Crystal & Symmetry & Case & Method & Remark & Result \\
\hline
orthorhombic Ag$_3$TeSe$_4$ & Pmn2$_1$ & - & MACE-MPA-0 (machine-learned potential) & - & E$_f$ -0.02 eV per atom \\
tetragonal intermetallic Ta$_2$RuNiSn$_2$ & I$\bar{4}$2d & - & LAK & - & electron effective mass m* 0.67 m_0 \\
hexagonal hafnium titanium germanide HfTiGe & P$\bar{6}$2m & (10$\bar{1}$0)-oriented surface, 12.1 Å thin film & r2SCAN & - & electron work function 3.85 eV \\
monoclinic intermetallic CuAu$_3$Ag$_2$Zn$_8$ & Pm & - & WC & - & DOS near E$_F$ (about ±0.4 eV) 0.247 states/eV per atom \\
tetragonal magnesium scandium indium nitride MgSc$_2$InN & P4/mmm & point defect $\mathrm{V_{In}}^{0}$, 30-atom cell, μ$_i$ = μ$_i$(pure element) & PBEsol & - & E$_f$ 3.19 eV \\
Al3GaAs4 & P-43m & - & r2SCAN & - & E$_f$ -0.59 eV per atom \\
trigonal intermetallic Ti$_2$Pd$_3$In & P$\bar{3}$m1 & point defect $\mathrm{Ni_{Pd}}$ (next to 1 In, 6 Pd and 7 Ti), 1/18 substitution & r2SCAN & - & ΔE$_{sub}$ 0.39 eV \\
Rb2K2Cd2SnSi & Amm2 & - & PBEsol & - & bulk modulus B 16 GPa \\
monoclinic Nb$_4$TaSe$_2$S$_2$ & C2/m & (001)-oriented surface, 13.9 Å thin film & PBEsol & - & surface energy σ 0.91 J m-2 \\
monoclinic barium titanium oxide Ba$_2$Ti$_6$O$_{13}$ & C2/m & - & HSEsol & - & DOS near E$_F$ (about ±0.4 eV) 0.089 states/eV per atom \\
monoclinic BiLaO$_2$Se & P2$_1$/m & (010)-oriented surface, 8.1 Å thin film & HSE06 & - & calculated energy band gap 3.08 eV \\
hexagonal intermetallic YPtNi & P$\bar{6}$2m & - & PBEsol & - & elastic stiffness coefficient c$_{33}$ 206.3 GPa; elastic stiffness coefficient c$_{44}$ 55.34 GPa; Poisson's ratio (Hill) 0.344; longitudinal sound velocity v$_l$ (polycrystalline) 4.363 km/s; shear sound speed (polycrystalline) 2.127 km/s; Debye temperature from elastic constants 276.5 K \\
YHOSe & P21/m & (010) surface, 5.9 Å film & HSE06 & - & E$_{vac}$ − E$_{CBM}$ 2.05 eV \\
tetragonal cerium platinum rhodium boride Ce$_2$Pt$_5$RhB$_2$ & I4/mmm & - & PBEsol & - & crystallographic density D$_x$ 14.32 g/cm³; mean nearest-neighbour distance 2.328 Å; unit cell dimension a 6.116 Å; unit cell dimension c 8.555 Å; mean interatomic distance between rhodium and its 2 nearest neighbouring atoms 2.135 Å; mean interatomic distance between platinum and its 2 nearest neighbouring atoms 2.159 Å \\
antiperovskite SnSr$_3$O & Pm$\bar{3}$m & point defect $\mathrm{Ge_{Sn}}$, 1/7 substitution & r2SCAN & - & unit cell dimension a 5.132 Å; doped-site bond distance d$_{avg}$, averaged over the 12 nearest neighbours 3.600 Å; lattice volume change on a per-atom basis -0.812 % \\
trigonal scandium hafnium tin carbide Sc$_3$HfSn$_2$C$_2$ & P3m1 & (11$\bar{2}$0)-oriented surface, 6.7 Å thin film & r2SCAN & - & electron work function 2.95 eV \\
cubic intermetallic MgNbRuAl & F$\bar{4}$3m & point defect $\mathrm{Mg_{Ru}}^{0}$, supercell size: 32 atoms & optB86b-vdW & - & calculated HOMO-LUMO energy gap ΔE$_{HL}$ 0.000 eV \\
orthorhombic magnesium zirconium titanium oxide MgZrTiO$_5$ & Cmc2$_1$ & point defect $\mathrm{N_{O}}$ (site 5 of 5), doped with 10% nitrogen & PBEsol & - & total magnetization of the cell 1 μ_B; largest local spin magnetic moment μ$_{spin}$ 0.607 μ_B \\
hexagonal Co$_6$BGe$_2$ & P$\bar{6}$2m & - & MS0 & - & DOS near E$_F$ (about ±0.4 eV) 0.448 states/eV per atom; spin polarization near the Fermi level -57.92 %; largest local spin magnetic moment μ$_{spin}$ 1.378 μ_B \\
tetragonal intermetallic Fe$_2$ZnAl & I$\bar{4}$m2 & (100)-oriented surface, 3.6 Å thin film & r2SCAN & - & surface energy σ 1.88 J m-2 \\
Zr3TiO8 & Fmm2 & Hf substituting for Zr (4-fold site), 1 in 6 & HSE06 & - & calculated largest spacing between adjacent energy levels near the Fermi level 5.054 eV; calculated HOMO-LUMO energy gap ΔE$_{HL}$ 5.054 eV \\
K2NaLi3Ni2O4 & C222 & - & r2SCAN & doubtful: the cell and its end members may not have kept one structure & E$_{mix}$ (ref. KNa$_2$NiO$_2$ and KLi$_2$NiO$_2$, both I4/mmm) 12.28 meV/atom \\
monoclinic ordered SnS$_{1.5}$Se$_{0.5}$ & C2 & - & r2SCAN & - & unit cell dimension a 11.61 Å; b lattice parameter 5.913 Å; unit cell dimension c 6.003 Å \\
hexagonal molybdenum nickel arsenide MoNiAs & P$\bar{6}$2m & point defect $\mathrm{Pb_{As}}$ (3-fold site), 1/9 substitution & PET-MAD-S 1.6 (machine-learned potential) & - & ΔE$_{sub}$ 2.91 eV \\